Formula	Symmetry	Method	Calculated band-gap energy [eV]
MgKP	No. 129	hybrid DFT (HSE06)	2.6
SrGe<sub>3</sub>S<sub>4</sub>	No. 6	r²SCAN+rVV10	0.9